First-principles data

Compound	Method	Shortest Mo-Mo bond length at the adsorbate/surface interface [angstrom]	d_min(C–Mo), adsorbate C to surface Mo [angstrom]	d_min(H–Mo), adsorbate H to surface Mo [angstrom]	d_min(O–Mo), adsorbate O to surface Mo [angstrom]	Intra-adsorbate C–H bond length [angstrom]	max. Mo-C bond length (adsorbate) [angstrom]
Mo(CH2CHCH2)Cp(CO)2 adsorbed on Mo(110)	rev-vdW-DF2	2.65	2.08	2.08	2.06	1.15	2.60